{"compound": "HCOOH adsorbed on Mo(110) precovered with 2.7 CH2CHCH2 per nm²", "system": "1.12 nm² cell", "method": "optB88-vdW//rev-vdW-DF2", "remark": "the same calculation in rev-vdW-DF2 missed its lab check on clean surfaces", "adsorption energy ΔE_ads (exothermic negative) [eV]": -1.42, "E_ads − E_ads(clean surface), positive if weaker [eV]": 0.31}
{"compound": "BH2OC(CF3)(CHC(CF3)(O)) on Rh(211)", "method": "rev-vdW-DF2", "remark": "this method missed its lab check", "adsorption energy ΔE_ads (exothermic negative) [eV]": -2.88, "E_form relative to BH3, H2O, CH4, HF and H2 gases [eV]": 5.30}
{"compound": "SiMe3(OMe) adsorbed on hydroxylated α-Al2O3(0001), with 15.3 bridging OH per nm²", "system": "0.73 intact molecules per nm²", "method": "RPA@PBEsol//r2SCAN+rVV10", "remark": "not checked against measurements", "adsorbate binding energy Eb (more negative = stronger binding) [eV]": -0.50}
{"compound": "SiCl4 adsorbed on amorphous Si3N4 with 4.3 F and 4.3 NH per nm²", "system": "coverage 0.86 per nm², intact", "method": "ωB97M-V//r2SCAN+rVV10", "remark": "not checked against measurements; one small patch, and a learned potential made the glass; the surface is metastable, as it has a lower form", "adsorbate binding energy Eb (more negative = stronger binding) [eV]": -0.54}
{"compound": "CF2 adsorbed on the bare (111) facet of Ni", "system": "1.20 intact molecules per nm²", "method": "r2SCAN+rVV10", "remark": "this method missed its lab check", "adsorbate binding energy Eb (more negative = stronger binding) [eV]": -2.62}
{"compound": "WO2Br/W(110)", "method": "RPBE//rev-vdW-DF2", "remark": "the same calculation in rev-vdW-DF2 missed its lab check", "adsorption energy ΔE_ads (exothermic negative) [eV]": -3.95, "formation energy relative to W(s), HBr(g), H2O(g) and H2(g) [eV]": -2.66}
{"compound": "octafluorocyclobutane adsorbed on bare monoclinic ZrO2(-111)", "system": "0.75 intact molecules per nm²", "method": "RPBE-D3//r2SCAN+rVV10", "remark": "not checked against measurements", "adsorbate binding energy Eb (more negative = stronger binding) [eV]": -0.24}
{"compound": "Si2Cl6 on 4H-polytype SiC(0001) whose top Si atoms each carry one OH", "system": "1.02 intact molecules per nm²", "method": "rev-vdW-DF2//r2SCAN+rVV10", "remark": "not checked against measurements; an idealized termination", "adsorbate binding energy Eb (more negative = stronger binding) [eV]": -0.42}
{"compound": "BF3 adsorbed on amorphous SiO2 with 4.1 Si-CH3 per nm²", "system": "coverage 0.69 per nm², intact", "method": "HSE06-D3//r2SCAN+rVV10", "remark": "not checked against measurements; one small patch, and a learned potential made the glass; at best metastable, as a reacted form is lower in r2SCAN+rVV10", "adsorbate binding energy Eb (more negative = stronger binding) [eV]": -0.31}
{"compound": "NH3/chlorinated rutile-TiO2(110) (Cl_t 2.6 nm⁻², Cl_br 2.6 nm⁻²)", "system": "0.87 intact molecules per nm²", "method": "rev-vdW-DF2//r2SCAN+rVV10", "remark": "not checked against measurements; depends on the slab's thickness", "adsorbate binding energy Eb (more negative = stronger binding) [eV]": -1.43}
{"compound": "SiCl2F2 adsorbed at the Ni-terminated (100) face of δ-Ni2Si, with axes b < a < c", "method": "r2SCAN+rVV10//rev-vdW-DF2", "remark": "the same calculation in rev-vdW-DF2 missed its lab check", "adsorption energy ΔE_ads (exothermic negative) [eV]": -0.96, "formation energy w.r.t. HF(g) + SiH4(g) + HCl(g) + H2(g) [eV]": -5.38}
{"compound": "HCl on fluorinated monoclinic HfO2(-111) with 18.3 F/nm²", "system": "0.76 intact molecules per nm²", "method": "r2SCAN+rVV10", "remark": "not checked against measurements; the surface is metastable, as it has a lower form; a bond of the surface opens", "adsorbate binding energy Eb (more negative = stronger binding) [eV]": -0.40}